{"formula": "Ti2V(PO4)3", "sg": "R-3c", "xc": "r2SCAN+U", "CBM effective mass [m₀]": 8.60}
{"formula": "KC₆OF₅·2H₂O", "sg": "C2/c, #15", "xc": "r2SCAN+rVV10", "CBM effective mass [m₀]": 0.75}
{"formula": "Hf2ZrPd4Sb4", "sg": "I-42m", "xc": "r2SCAN meta-GGA", "CBM effective mass [m₀]": 0.87}
{"formula": "Y4C7", "sg": "P21/c", "xc": "HSE06 + spin-orbit coupling", "CBM effective mass [m₀]": 0.25}
{"formula": "CuCoV₄O₁₂", "sg": "P1, #1", "xc": "r2SCAN+U", "CBM effective mass [m₀]": 19.00}
{"formula": "SrTaO₂N", "sg": "Pc, #7", "xc": "r2SCAN meta-GGA", "CBM effective mass [m₀]": 0.51}
{"formula": "CsBa₂Cr₂F₁₁", "sg": "I4/mmm, #139", "xc": "r2SCAN+U", "CBM effective mass [m₀]": 5.40}
{"formula": "RbK₂TlBr₆", "sg": "R3, #146", "xc": "r2SCAN+rVV10", "CBM effective mass [m₀]": 1.30}
{"formula": "CuScSnS₃", "sg": "P2₁/m, #11", "xc": "r2SCAN meta-GGA", "CBM effective mass [m₀]": 1.10}
{"formula": "LiMn₂O₂(SO₄)₂", "sg": "P1, #1", "xc": "r2SCAN+U", "CBM effective mass [m₀]": 0.74}
{"formula": "RbCoBr₃", "sg": "P6₃/mmc, #194", "xc": "r2SCAN+U+rVV10", "CBM effective mass [m₀]": 23.00}
{"formula": "Cs₄AuI₂Br", "sg": "P2/m, #10", "xc": "r2SCAN+rVV10", "CBM effective mass [m₀]": 0.81}